Calculated properties

LuBi2O4I in P4/mmm, Pb on Bi's site by the study of a defect (r2SCAN, against HSE06's band edges, with one trapped carrier's self-interaction removed) → defect formation energy at mid-gap under the most favorable growth conditions 0.37 eV
TaIrBa2O6 in Fm-3m, potassium at the barium position by the study of a defect (r2SCAN, against HSE06's band edges, with one trapped carrier's self-interaction removed) → defect formation energy at mid-gap under the most favorable growth conditions -0.76 eV
NaLuS2 (sodium lutetium sulfide) in R-3m, phosphorus at the sulfur position by the study of a defect (r2SCAN, against HSE06's band edges, with one trapped carrier's self-interaction removed) → defect formation energy at mid-gap under the most favorable growth conditions 1.15 eV, photon energy at the emission maximum 1.40 eV, classical capture barrier height in the configuration coordinate diagram 0.88 eV